First-principles data

orthorhombic Cd2Be3S3Se2 in Imm2; PBEsol; Debye temperature (elastic) 342.9 K